Calculated properties

Ca<sub>3</sub>CdO<sub>4</sub> (space group #123), point defect N<sub>O</sub> / the study of a defect (r²SCAN+rVV10, against HSE06's band edges) / E<sub>f</sub>(defect) at E<sub>F</sub> = (E<sub>V</sub> + E<sub>C</sub>)/2 for the most favorable chemical potentials 3.25 eV
Ag2MgGeSe4 (space group I-4) / HSEsol / computed E<sub>g</sub> 1.53 eV
Mg<sub>2</sub>P<sub>4</sub>SiSn (space group #82), point defect Al<sub>Si</sub> / r²SCAN+rVV10, against HSE06's band edges / donor depth below E<sub>c</sub> 2.02 eV / Al acceptor level above the valence band maximum 0.31 eV / deepest defect level measured from the nearest band edge 0.31 eV
K3B9C19N4 (space group P-6m2) / r2SCAN / ρ 1.71 g cm⁻³ / ΔE vs. competing phases 79 meV per atom / cohesive energy (E<sub>coh</sub>) 6.69 eV atom⁻¹ / density of states at the Fermi level 0.12 per eV per atom